Computed values

1. ZnPo (zinc polonide) (space group F-43m), (110)-oriented surface: r²SCAN (remark: on (110), nearest to Po and Zn) energy of CH4's fragments side by side in r2SCAN 1.68 eV
2. AlBaMg11 (space group C2/m): r²SCAN bulk modulus 37 GPa
3. AlNb6Ta (space group Cmmm): r²SCAN density 8.97 g/cm³, energy above competing phases 47 meV/atom, cohesive energy 6.33 eV/atom, states at Fermi level 1.08 per eV per atom
4. C18Ga17Nb36Pd (space group P-6m2): r²SCAN volume 14.5 Å³ per atom
5. ordered Mo3Ge0.25Si0.75 (space group Pmmm): r²SCAN volume 14.7 Å³ per atom
6. Gd2Ru2In (space group Immm): r²SCAN (remark: the magnetic order is undecided) net moment 2.84 μB per atom
7. B3CHf3 (space group Cmcm), (010)-oriented surface: r²SCAN surface energy 2.30 J/m²
8. LaO9Sb3 (space group Cmcm): r2SCAN+rVV10 shear modulus 58 GPa, Young's modulus 154 GPa